First-principles data

With r2SCAN+rVV10, we obtain for the (202̄1) NiAs-type palladium antimonide surface a work function of 4.68 eV.
With r2SCAN, we obtain for the (022̄1) Ti₃Bi₂ surface (space group #166) a work function of 4.19 eV.